monoclinic HfO2 [P21/c, monoclinic], Ni dopant on a Hf site, -2 charge state, S = 1, near-C1 symmetry
functional: HSE06
net spin on all the Hf atoms: 0.01 electrons
net spin on all the Ni atoms: 1.77 electrons
net spin on all the O atoms: 0.22 electrons